First-principles data

According to r²SCAN+rVV10, CdLuBaPSe2 [Cmcm, no. 63] has a magnetic moment of 0.00 μB/atom.
According to r²SCAN+rVV10, Sn7CsSe8S6 [R-3, no. 148] has a density of 4.63 g/cm³, an energy above competing phases of 12 meV/atom, a cohesive energy of 3.52 eV/atom and a states at Fermi level of 0.24 per eV per atom.
According to the study of adsorption in the RPA (on RPBE's orbitals and structures), a (001)-oriented Ga2Ir5Hf surface [I4/mmm, no. 139] (sites: 2) has an energy of CO on one atom less that at its best other site, in the RPA of -0.38 eV.
At the r²SCAN level, Hf4NbC4N [I4/m] shows a volume of 12.1 Å³/atom.
At the r²SCAN level, Th2N2H [P-3m1] shows a formation energy of -1.38 eV/atom.
At the r²SCAN+U level, MnF2 [Pca21] shows a density of 4.35 g/cm³. In the lab, MnF2 (tetragonal, P42/mnm) shows a density of 3980 kg/m³ (298 K).
According to r²SCAN+rVV10, Cs8HO3 [R-3m, no. 166] has a formation energy of -0.96 eV/atom.
According to r²SCAN, WMg3O6 [Ia-3, no. 206] has a bulk modulus of 148 GPa.
According to r²SCAN, BiO2 [C2/c] has a formation energy of -1.10 eV/atom.
At the r²SCAN level, a (301)-oriented WNb2B2 surface [P4/mbm, no. 127] shows a surface energy of 3.54 J/m2.
At the rev-vdW-DF2 level, ZrGa2Te4 [R3m, no. 160] shows a calculated band gap of 0.00 eV.
According to r²SCAN+rVV10, CuY2CsTe2Se2 [P3m1, no. 156] has a volume of 30.2 Å³/atom.